First-principles data

* gaseous ScCl2(NHMe), name: dichloro(methylamido)scandium: CCSD(T)//ωB97X-D3(BJ) (remark: not checked against measurements) vertical IP 9.52 eV, adiabatic ionization energy (AIE) 8.79 eV, vertical EA 0.80 eV, electron affinity E(optimized neutral) − E(optimized anion) 0.99 eV, vertical photodetachment energy of the anion 1.20 eV